Computed values

- Ge-I, Mn_i defect, q = +2, S = 5/2, near-Td symmetry, experimental lattice parameters: PBEsol on HSE06 geometries total germanium spin population 1.19 electrons, total manganese spin population 3.81 electrons
- alpha-quartz GeO2 (P3121), Mg on Ge's site, charge -1, spin 1/2, about C2 symmetry: DD-PBE0 on HSE06 geometries total germanium spin population -0.01 electrons, total magnesium spin population -0.01 electrons, total oxygen spin population 1.03 electrons
- zinc-blende SiGe (F-43m), Ni on Si's site, an ordered alloy, charge -1, spin 1/2, about Cs symmetry: DD-PBE0 on HSE06 geometries (remark: not the lowest state that a search found; not HSE06's ground state) total germanium spin population 0.30 electrons, total nickel spin population 0.48 electrons, total silicon spin population 0.22 electrons